DFT results

When the (100) surface plane of Cs3Ag2Cl3Br2 in I4/mmm (10.2 Å thick film) is calculated with BEEF-vdW (remark: doubtful: it includes the strain energy of another functional's geometry), the surface energy per unit area is 0.15 J/m^2.
We ran PET-OMat-S (machine-learned potential) on neutral Vac(Ti) (site 1 of 3) in Ti5TaAl2C4 in P-3m1 (48-atom supercell, referenced to the pure elements) and found that its defect formation energy is 4.39 eV.
We ran rev-vdW-DF2 on the (11-20) surface plane of Hf2CSb in P6_3/mmc (5.1 Å thick film) and found that its work function is 4.13 eV.
When Bi(Se) in germanium diselenide (GeSe2) in C2/m (site fraction 1/24) is calculated with HSE06+D3(BJ) (remark: doubtful: it relaxed to a cell whose proportions differ from the given one's by over 8%), the calculated maximum gap around the Fermi energy is 1.113 eV and the calculated HOMO-LUMO gap is 0.000 eV. In the lab, undoped GeSe2 (amorphous) shows an optical gap of 2.25 eV.
When neutral Vac(Y) (next to 1 P, 2 Pt and 3 Se) in Y8Pt3PSe4 in R-3m (32-atom supercell, referenced to the pure elements) is calculated with DFT-HSE06 (remark: doubtful: it includes the strain energy of another functional's geometry), the defect formation energy is 2.87 eV.
We ran PET-OMat-S (machine-learned potential) on Ag2ZnCl4 in I-4 and found that its single-crystal elastic constant C44 is 4.25 GPa and its Voigt-Reuss-Hill Poisson ratio ν_VRH is 0.333.
When the (010) surface of Sc3Mn2PdGe3 in Amm2 (16.9 Å film) is calculated with DFT-HSE06 (remark: not the ground state), the calculated bandgap is 0.00 eV.
When Mo substituting for Ta (site 3 of 4) in TaW in P-1 (1 in 16) is calculated with GAM, the substitution energy is -0.36 eV.